Crystal  Symmetry  Functional  Formation energy [eV atom⁻¹]
Pb2SnBr6  R-3m, #166  DFT (LDA)  -1.1